When ZnNiO$_{2}$ (zinc nickel oxide) (space group Pmmm) is calculated with HSE06, the polycrystalline shear modulus in the Voigt-Reuss-Hill approximation is 93.18 GPa, the polycrystalline Young's modulus (Hill) is 241.9 GPa, the largest normal-mode wavenumber at the simulation cell's Brillouin-zone center is 561.7 1/cm, the largest single-site spin moment (m$_{max}$) is 1.707 Bohr magnetons, the Poisson's ratio ν$_{H}$ in the Hill approximation is 0.298 and the longitudinal wave speed c$_{L}$ in a polycrystal is 6.863 km s⁻¹.
We ran PBEsol on ScAl2CNO (space group R-3m) and found that its polycrystalline shear modulus in the Voigt-Reuss-Hill approximation is 125.6 GPa, its polycrystalline Young's modulus (Hill) is 307.7 GPa, its elastic stiffness constant C$_{11}$ is 376.6 GPa, its elastic stiffness constant C$_{12}$ is 105.9 GPa and its elastic stiffness constant C$_{13}$ is 107.6 GPa.
We ran PET-MAD-S 1.6 (machine-learned potential) on LiVN2 (space group I-42d) and found that its polycrystalline shear modulus in the Voigt-Reuss-Hill approximation is 45.24 GPa, its polycrystalline Young's modulus (Hill) is 116.2 GPa, its elastic stiffness constant C$_{11}$ is 132.6 GPa, its elastic stiffness constant C$_{12}$ is 50.33 GPa, its elastic stiffness constant C$_{13}$ is 76.87 GPa and its elastic stiffness constant C$_{33}$ is 146.9 GPa.
When TaNb$_{3}$As$_{2}$P$_{2}$ (space group Cm) is calculated with PBEsol, the polycrystalline shear modulus in the Voigt-Reuss-Hill approximation is 105.2 GPa, the polycrystalline Young's modulus (Hill) is 266.9 GPa, the largest normal-mode wavenumber at the simulation cell's Brillouin-zone center is 396.8 1/cm, the E$_{mix}$ (ref. Nb$_{2}$AsP and Ta$_{2}$AsP, both Cm) is -0.528 meV per atom, the Poisson's ratio ν$_{H}$ in the Hill approximation is 0.269 and the longitudinal wave speed c$_{L}$ in a polycrystal is 6.239 km s⁻¹.
We ran PET-MAD-S 1.6 (machine-learned potential) on InGa$_{3}$As$_{2}$Sb$_{2}$ (space group R3m) and found that its polycrystalline shear modulus in the Voigt-Reuss-Hill approximation is 31.05 GPa, its polycrystalline Young's modulus (Hill) is 78.12 GPa, its elastic stiffness constant C$_{11}$ is 99.71 GPa, its elastic stiffness constant C$_{12}$ is 33.36 GPa, its elastic stiffness constant C$_{13}$ is 26.52 GPa and its elastic stiffness constant C$_{33}$ is 111.5 GPa.
We ran SevenNet-0 (machine-learned potential) on NaBaTi2O6 (space group P4/mmm) and found that its polycrystalline shear modulus in the Voigt-Reuss-Hill approximation is 73.83 GPa, its polycrystalline Young's modulus (Hill) is 191.3 GPa, its elastic stiffness constant C$_{11}$ is 258.8 GPa, its elastic stiffness constant C$_{12}$ is 109.6 GPa, its elastic stiffness constant C$_{13}$ is 100.8 GPa and its elastic stiffness constant C$_{33}$ is 262.8 GPa.
When the Sc-Pd-Au compound Sc$_{2}$PdAu (space group P4/mmm) is calculated with PET-OMAD-S (machine-learned potential), the polycrystalline shear modulus in the Voigt-Reuss-Hill approximation is 37.52 GPa, the polycrystalline Young's modulus (Hill) is 101.2 GPa, the elastic stiffness constant C$_{11}$ is 143.8 GPa, the elastic stiffness constant C$_{12}$ is 93.82 GPa, the elastic stiffness constant C$_{13}$ is 95.43 GPa and the elastic stiffness constant C$_{33}$ is 142.0 GPa.
We ran PET-OMAD-S (machine-learned potential) on Sn6SiGe3 (space group R3m) and found that its polycrystalline shear modulus in the Voigt-Reuss-Hill approximation is 21.75 GPa, its polycrystalline Young's modulus (Hill) is 56.61 GPa, its elastic stiffness constant C$_{11}$ is 80.28 GPa, its elastic stiffness constant C$_{12}$ is 32.02 GPa, its elastic stiffness constant C$_{13}$ is 28.52 GPa and its elastic stiffness constant C$_{33}$ is 88.91 GPa.
When Sr$_{2}$TiPbO$_{6}$ (strontium titanium lead oxide) (space group Fm$\bar{3}$m) is calculated with PBEsol, the polycrystalline shear modulus in the Voigt-Reuss-Hill approximation is 72.63 GPa, the polycrystalline Young's modulus (Hill) is 188.2 GPa, the elastic stiffness constant C$_{11}$ is 286.0 GPa, the elastic stiffness constant C$_{12}$ is 86.83 GPa and the elastic stiffness constant C$_{44}$ is 58.68 GPa.
When ScGaF$_{6}$ (scandium gallium fluoride) (space group R$\bar{3}$) is calculated with PBEsol, the polycrystalline shear modulus in the Voigt-Reuss-Hill approximation is 29.55 GPa, the polycrystalline Young's modulus (Hill) is 54.94 GPa, the elastic stiffness constant C$_{11}$ is 52.83 GPa, the elastic stiffness constant C$_{12}$ is -28.27 GPa and the elastic stiffness constant C$_{13}$ is 12.25 GPa.
We ran PET-OMat-S (machine-learned potential) on TaVC (tantalum vanadium carbide) (space group Cm) and found that its polycrystalline shear modulus in the Voigt-Reuss-Hill approximation is 109.0 GPa, its polycrystalline Young's modulus (Hill) is 285.5 GPa, its Poisson's ratio ν$_{H}$ in the Hill approximation is 0.310, its longitudinal wave speed c$_{L}$ in a polycrystal is 6.060 km s⁻¹, its isotropic aggregate V$_{S}$ is 3.182 km s⁻¹ and its θ$_{D}$ from elastic constants is 456.0 K.
When 3C-SiC is calculated with PET-OMAD-S (machine-learned potential), the polycrystalline shear modulus in the Voigt-Reuss-Hill approximation is 172.7 GPa, the polycrystalline Young's modulus (Hill) is 407.8 GPa, the elastic stiffness constant C$_{11}$ is 369.6 GPa, the elastic stiffness constant C$_{12}$ is 134.1 GPa, the elastic stiffness constant C$_{44}$ is 223.3 GPa and the Poisson's ratio ν$_{H}$ in the Hill approximation is 0.180. Experimentally, it has a shear modulus of 168.3 GPa (β, cubic), a Young's modulus of 410 GPa (3C, polycrystal), a C11 of 390 GPa (cubic), a C12 of 142 GPa (β, single crystal, 298 K), a C44 of 256 GPa (cubic) and a Poisson's ratio of 0.16 (beta, ceramic, sintered, about 93% dense).